ωB97M-V//ωB97X-D3(BJ) gives gaseous CHF2CHCF3 (remark: not checked against measurements) an electron affinity (adiabatic) of 2.45 eV.

HSE06-D3(BJ)//r2SCAN+rVV10 predicts that the reaction Si-H* + PH2(tBu) → Si-PH2* + isobutane (PH2(tBu) = (tert-butyl)phosphine) on Si(110), with one H on each top Si atom (1.25 nm² cell) (remark: not checked against measurements) has an overall reaction energy, separated reactants to separated products of -0.81 eV.

CCSD(T)//PBE0-D3(BJ) gives the gas-phase reaction TeCl(OtBu) → TeCl + OtBu (remark: not checked against measurements; spin-orbit coupling is treated only roughly) an enthalpy of bond dissociation at 298 K of 233.7 kJ/mol.

r2SCAN+rVV10//rev-vdW-DF2 gives CH₂CHCHC bound to the silicon-terminated (101̄1) face of hexagonal-phase MoSi₂ (remark: the same calculation in rev-vdW-DF2 missed its lab check) a formation energy referenced to gas-phase CH₄ and H₂ of 4.46 eV.

r2SCAN+rVV10 predicts that an antiparallel-stacked SnS₂ bilayer in the AbC AcB configuration (in-plane lattice strained -4% along both axes, site letters run upward, cations lowercase and anions uppercase) (remark: not checked against measurements) has a VBM with respect to the top-side vacuum level (at 0.23 of the way from Γ to M) of -6.704 eV, a proportion of the valence-band-edge state localised in layer 1 from the bottom of 50 %, a proportion of the valence-band-edge state localised in layer 2 from the bottom of 50 %, an EC(M) − E_vac,top of -5.018 eV, a wavefunction weight on layer 1 from the bottom at the conduction band edge Ec of 42 % and a wavefunction weight on layer 2 from the bottom at the conduction band edge Ec of 58 %.

LAK on r2SCAN geometries predicts that a Zn atom (bonded to 4 O at 1.95 to 2.02 Å) in amorphous mixed oxide of indium, gallium and zinc in the atomic proportions 3:1:1 (quenched sample no. 1, free of defects) (remark: such values missed their lab check; a learned potential made the glass) has a C_Q (e²qQ/h) of ⁶⁷Zn of -14.9 MHz.

r2SCAN ΔSCF on r2SCAN+rVV10 geometries gives a surface Mo atom (bonded to 10 Mo, and to O of the adsorbate; 0.1 Å above the adsorbate-free surface's top heavy atom; one of 4 alike) beside reacted Si(nPr)(OMe)3 (split into C5H13O2Si (on Mo) and CH3O (on Mo)) on bare Mo(110) (coverage 0.65 per nm²) (remark: its lab check passed, but had no case like this; other products may be lower) a Mo 3d5/2 core-electron binding energy (CEBE) from EF on a scale anchored to one measured line of 227.79 eV, a ΔEB(Mo 3d5/2) relative to the substrate line of -0.11 eV, an initial-state Mo 3d5/2 chemical shift referenced to the substrate signal of 0.05 eV and a final-state relaxation term in BE(Mo 3d5/2) − BE(substrate Mo 3d5/2) of -0.16 eV.

LDA predicts that polar orthorhombic (Pca21) HfO2 ((111) film at +1% biaxial strain, uniform polarization reversal with the polar and spacer layers swapping roles) (remark: the same calculation in r2SCAN+rVV10 missed its lab check; real films switch at far lower fields) has a forward intrinsic coercive field (maximum-slope estimate from the switching path) of 20.1 MV/cm and an Ec,int from the path's maximum slope, backward direction of 20.1 MV/cm.

HSE06 predicts that interstitial H in amorphous InGaZnO4 of low density (4.75 g/cm³) (168-atom sample no. 3, Fermi level at the conduction band minimum, against ½H2) (remark: a learned potential made the glass; the activation energy is too high, to judge by measurements) has an E_f + Em (lowest formation energy, long-range migration barrier), q = +1 of 0.64 eV.

transition-state theory on r2SCAN+rVV10 predicts that the reaction N-H* + SiH3Cl → N-SiH3* + HCl on amorphous Si3N4 with 4.3 NH2 and 4.3 NH per nm² (1.16 nm² cell, gas at 10 Pa) (remark: not checked against measurements; its edge-sharing tetrahedra may be unusually reactive; one patch of a glass that a learned potential made; the adsorbed by-product has given its proton to another atom; the slab has a lower form) has an Arrhenius activation energy for product desorption into the gas phase at 250 °C of 0.98 eV, a log10 of the frequency factor for desorption of the gaseous product in s⁻¹ at 250 °C of 16.4 and a log10 k_des (k_des in s⁻¹) for the gaseous product at 250 °C of 6.9.

transition-state theory on r2SCAN-D4//PBE0-D3(BJ) gives the gas-phase reaction Ta(NMe2)5 → TaH(NMe2)4 + MeN=CH2 (remark: not checked against measurements; the saddle lies below the separated products) a log10 k∞ (s⁻¹) at 200 °C of -4.2, a log10 k∞ (s⁻¹) at 300 °C of -1.2 and a log10 k∞ (s⁻¹) at 400 °C of 1.0.

HSE06 ΔSCF on r2SCAN geometries predicts that an In atom (with a share of the trapped electrons; neighbours O at 2.07, 2.09 and 2.27 Å; nearest metal Zn at 2.45 Å; 4.27 Å from the defect) at interstitial H (charge -1; as a hydroxyl; nearest metals Ga at 2.5 Å, Zn at 2.6 Å, Zn at 2.6 Å, In at 2.6 Å and Zn at 2.7 Å) in amorphous mixed oxide of indium, gallium and zinc in the atomic proportions 1:1:4 (remark: not checked against measurements; a learned potential made the glass; it may ionize in a larger cell; metals trap two of the electrons, and in HSE06 such forms are almost never as stable as charge +1; without the cell's charged background, about 0.2 eV higher per unit of positive charge) has an In 3d core-level binding energy shift relative to the In average in the defect-free film of -0.84 eV.